Calculated properties

Crystal, Case, Functional, Remark, Harmonic wavenumber [cm-1]
α-cristobalite SiO2(101) with 4.9 NH2 per nm², "band of the N-C stretch of CH3 bonded to N (mixed with the N-C stretch of CH2 bonded to C and N; C-C stretch of CH3 bonded to C; the higher in wavenumber of 2 such; one mode per cell) at the reacting site after the step N-H* + Hf(NEtMe)4 → N-Hf(NEtMe)3* + HNEtMe, 1.6 nm² cell", r2SCAN+rVV10, such values missed their lab check in r2SCAN+rVV10; one of several forms of this termination; the product may have lower forms, 1130